1. PbHgSeTe (P3m1): DFT-PBEsol formation energy -0.15 eV/atom
2. InAlS3 (P63/mmc): DFT-r2SCAN (remark: doubtful: it includes the strain energy of another functional's geometry) formation energy -0.92 eV/atom